AlCu$_{3}$Pt [Imm2], +2.25% [001]/[100] shear strain by r2SCAN → mean distance to the nearest neighbour 2.518 Å, shortest distance from Al to its first shell of neighbours 2.557 Å, longest distance from Al to its first shell of neighbours 2.875 Å
Cu8SF6 [R-3] by HSE12s → calculated smallest direct gap 1.494 eV
SnPb$_{5}$S$_{3}$Te$_{3}$ [P3m1], +2.4% strain along [0001], no Poisson relaxation by GLLB-SC → hole mass (harmonic mean over directions) 0.532 m_e
RbLiH2Br2Cl2 [C2], +1.2% uniaxial strain along [010] by LDA → mean electron effective mass 0.39 electron masses
AgCu [P2$_{1}$/m] by HISS → density of states within about 0.2 eV of the Fermi level 0.249 states/eV per atom, mean Fermi velocity 13.00 10⁵ m/s
PbAu [P6$_{3}$/mmc], in the unit cell of AuSn by HSE06 → elastic constant C13 89.80 GPa, elastic constant C33 172.4 GPa, elastic constant C44 39.94 GPa, Poisson's ratio (Hill average) 0.425
SnMoS$_{4}$ [Pmmn] by rev-vdW-DF2 → formation energy -0.5 eV per atom
VBBiO [P4/nmm] by TM → reflectance at 589 nm 66.92 %, refractive index at 589 nm 3.643, extinction coefficient at 589 nm 4.742, refractive index at 193 nm 0.839, extinction coefficient at 193 nm 1.691
CoGe$_{2}$ (cobalt digermanide) [Cmce], [100] axis strained uniaxially by +1% by r2SCAN → volume 14 Å³ per atom
TiCu$_{2}$N$_{2}$ [P-3m1] by HSE06 → density of states within about 0.2 eV of the Fermi level 0.117 states/eV per atom, shear modulus (Hill average) 94.46 GPa, Young's modulus (Hill average) 240.2 GPa, elastic constant C11 373.5 GPa, elastic constant C12 112.1 GPa, elastic constant C13 119.4 GPa
Cr$_{2}$ScGe$_{2}$ [I4/mmm] by HSE06 → volume 17 Å³ per atom
ReSnS$_{4}$ [P3m1] by r2SCAN+rVV10 (remark: without LO-TO splitting) → highest zone-center phonon frequency 410 cm⁻¹
HfMg$_{2}$O$_{4}$ [C2/m] by PBEsol → volume 13 Å³ per atom
Eu$_{2}$O$_{2}$Se [P-3m1], in the unit cell of Eu$_{2}$O$_{2}$S by OFR2 → calculated band gap 0.0 eV
SnAlPt$_{2}$Ca [P4/nmm], [110] axis strained uniaxially by +2% by PBEsol → volume 20 Å³ per atom
Pb2BiTaO6 [P4/mmm], at 2 GPa by MS2 → density of states within about 0.2 eV of the Fermi level 0.189 states/eV per atom